According to r²SCAN+rVV10, tricarbonyl(cycloheptatriene)molybdenum adsorbed on a full inhibitor layer of acetic acid (bound by AcOH → C2H3O2* + ½ H2; 5.6 per nm²), less one molecule per cell, on pristine TiN(100) (1.78 nm² cell) has a shortest distance from the molecule's O to the surface's Ti of 2.20 Å, a height of the precursor's Mo above the undisturbed layer's top heavy atom of 0.8 Å and a net Bader charge of the adsorbed molecule of -0.10 e.
According to r²SCAN+rVV10, MoO2Cl2 adsorbed on a full inhibitor layer of ethanol (bound by EtOH → C2H5O* + H*; 5.1 per nm²), less one molecule per cell, on clean (001) surface of C54-TiSi2 (1.57 nm² cell) (remark: the slab has a lower form) has a shortest distance from the molecule's O to the surface's Ti of 1.95 Å, a height of the precursor's Mo above the undisturbed layer's top heavy atom of -0.6 Å and a net Bader charge of the adsorbed molecule of -0.82 e.
According to r²SCAN+rVV10, H2O adsorbed on a full inhibitor layer of trimethoxy(propyl)silane (bound by Si(nPr)(OMe)3 + H* → SiC5H13O2* + CH4O; 2.0 per nm²) on amorphous TiO2 with 4.1 OH per nm² (1.46 nm² cell) (remark: one patch of a glass that a learned potential made; the reference surface relaxed to a lower form) has a shortest distance from the molecule's O to the surface's Ti of 2.24 Å and a net Bader charge of the adsorbed molecule of 0.03 e.